First-principles data

r2SCAN run on Nb-Ni-Al compound Nb6NiAl (Pm-3, cubic) finished: energy of formation = -0.1 eV per atom